Within r2SCAN, the a-AlO0.6N0.6/single-layer molybdenum disulfide interface (remark: a learned potential made the glass; this method failed its lab check) is found to have a gate dielectric density of 3.007 g/cm3 and an optical dielectric constant of the insulator of 3.534.
Within r2SCAN, Cu2GeS3 (space group #36) is found to have an ideal polarisation reversal field (upper limit) of 35.3 MV/cm.
LaYTe6 (space group #38) was studied in r²SCAN+rVV10, where its visible light transmittance of a 10 nm film equals 57 %.
Within HSE06, silver in an interstitial position (Ag_i) in amorphous Ta2O5 (mean across sites) (remark: this method missed its lab check; a learned potential made the glass; only 1 of 6 sites gave a value) is found to have a vertical defect level above Ev, charge state +3 to +2 of 1.70 eV and a vertical defect level below Ec, charge state +3 to +2 of 3.17 eV.
Fe4CoB2P (space group #140) was studied in r²SCAN + spin-orbit coupling, where its m_orb(B) for M ∥ a equals -0.002 Bohr magnetons and its m_orb(P) for M ∥ a equals -0.001 Bohr magnetons.
Within r²SCAN with HSE06 band edges, lanthanum replacing barium (La_Ba) in 6H-BaTiO3 (2b position, fractional coordinates 0, 0, 0.25, optimal growth conditions for forming the defect) (remark: further charges may be stable; The perfect crystal gains by a distortion that a defect or a carrier set off in another calculation, so it is probably unstable at 0 K, and these numbers are for the undistorted form) is found to have a formation energy for EF in the middle of the band gap of -1.20 eV.
Within r²SCAN + spin-orbit coupling, MgGa2Se2S2 (space group #166) is found to have an intrinsic S at 900 K of -869 μV K⁻¹.
Y3GeN (space group #63) was studied in r2SCAN, where its maximum ρλ over the transport axes equals 121 ×10⁻¹⁶ Ω m².
Within r²SCAN with HSE06 band edges, nitrogen replacing oxygen (N_O) in Y2Hf2O5Se2 (space group #139) (Wyckoff site 8g, x = 0, y = 0.5, z = 0.1) (remark: further charges may be stable) is found to have a transition level ε(-/0) measured from the VBM of 0.28 eV and a transition level ε(-/0) measured down from the CBM of 2.82 eV.
Within r2SCAN, Au-197 Moessbauer spectrometry of Ba6Rh2Au (space group #12) is found to have a quadrupole splitting ΔEQ of Au of -2.18 mm/s, a principal component of the electric field gradient at the gold site of -19.8 ×10²¹ V/m² and an Au quadrupolar asymmetry parameter ηQ of 0.49.
Within r2SCAN, ScCoSb (space group #216) is found to have a Curie–Weiss temperature of 41 K, a magnon band width of 122 meV, a fastest spin-wave speed of 24 km s⁻¹ and a min. magnon speed of 13 km s⁻¹.
Within r²SCAN with HSE06 band edges, Mn on Mg's site in Mg2HgZnS4 (space group I-42m) (in the growth that favours it most) is found to have a formation energy for EF in the middle of the band gap of 0.02 eV.
Rb2BiMoO4(PO4) (space group #73) (temp. 300 K) was studied in r2SCAN, where its mode-heat-capacity-weighted average anharmonic linewidth as a percentage of frequency equals 5.1.
Within r2SCAN, SmBS3 (space group #33) is found to have a 1D u_rms(Sm) at 298 K of 0.104 Å, a 1D u_rms(B) at 298 K of 0.100 Å and a 1D u_rms(S) at 298 K of 0.106 Å.
Within HSE06, a tellurium vacancy (V_Te) in MgSn5Te6 (space group #12) (on the 8j site with fractional coordinates 0.24, 0.16, 0.24) (remark: further charges may be stable) is found to have a transition level ε(0/2+) measured from the VBM of 0.19 eV and a transition level ε(0/2+) measured down from the CBM of 0.19 eV.
Within r²SCAN+rVV10, Pm-3m FeNi3(100) on P3121 GeO2(10-11) (remark: this method failed a lab check: work of separation) is found to have a separation work of 2.05 J/m^2.
Within r2SCAN, Mn2N (space group #63) is found to have a shear modulus of elasticity of 99.8 GPa, an elastic modulus (E) of 233 GPa, a Poisson's ratio ν of 0.17, a bulk modulus B of 117 GPa and an A^U of 0.43.
Within HSE06 + spin-orbit coupling, SnNb3S6 (space group #193) is found to have a S (undoped, τ ∝ 1/DOS, 300 K) of 0 μV K⁻¹ and a S (undoped, τ ∝ 1/DOS, 900 K) of -2 μV K⁻¹.
Au-197 Moessbauer spectrometry of Mg3Au2Zn9 (space group #71) was studied in r2SCAN, where its quadrupole splitting ΔEQ of Au equals 1.86 mm/s, its principal component of the electric field gradient at the gold site equals 17.2 ×10²¹ V/m² and its Au quadrupolar asymmetry parameter ηQ equals 0.36.
Within r²SCAN with HSE06 band edges, the nitrogen self-interstitial (N_i) in CuAu-ordered GaAlN2 (remark: further charges may be stable) is found to have a transition level ε(2+/3+) measured from the VBM of 0.05 eV and a transition level ε(2+/3+) measured down from the CBM of 4.11 eV.
TaFeRhPt (space group Pmmm) was studied in r²SCAN + spin-orbit coupling, where its magnetocrystalline anisotropy K equals 0.29 MJ/m³, its magnetocrystalline anisotropy energy equals 0.11 meV per magnetic atom, its magnetic anisotropy field HK equals 1.9 T, its magnetic hardness parameter κ equals 1.56 and its upper bound on (BH)_max equals 30 kJ/m³.
Co3Ir (space group I4/mmm) was studied in r²SCAN + spin-orbit coupling, where its orbital moment μL of Ir for spins parallel to the c axis equals 0.141 Bohr magnetons and its m_orb(Ir) for M ∥ a equals 0.146 Bohr magnetons.
Within r²SCAN+U, SrEuSi2N4 (space group #82) is found to have a Curie point Tc of 5.5 K, a T_ord (mean field) of 6.9 K, a Curie–Weiss temperature of 6.9 K, a magnon band width of 0.80 meV, a spin wave stiffness parameter Dsw of 2.4 meV Å² and a micromagnetic exchange constant of 0.06 pJ/m.
NiPd12Au6 (space group #148) was studied in r2SCAN, where its average Ni Bader charge equals 0.49 e, its average Pd Bader charge equals 0.01 e and its average Au Bader charge equals -0.10 e.